Calculated properties

With B3LYP-D4/C-PCM, we obtain for the second transition state in the aqueous cleavage of the Ge-O bond of Ge(OH)3-OSiH3 (a cluster model of SiGe's oxide) by OH⁻ (no further explicit waters, etchant at 1 mol/L, associative path; at this point: Ge-O breaks) a r(Ge–O_leaving) of 2.638 Å and a magnitude of the unstable-mode frequency of 107 cm⁻¹.